Simulation summary

Calculations on a fluorine dopant on a boron site in tetragonal Ir5Mg2B2As (space group P4/mbm) (1 in 12) with r2SCAN meta-GGA yield a mean density of states in a window of roughly ±0.4 eV centred on EF of 0.271 states/eV per atom.

With r2SCAN+D3(BJ), we obtain for a neutral tellurium vacancy (site 1 of 3) in trigonal TiHf2Te6 (space group P-3m1) (36-atom cell) a mean density of states in a window of roughly ±0.4 eV centred on EF of 0.390 states/eV per atom.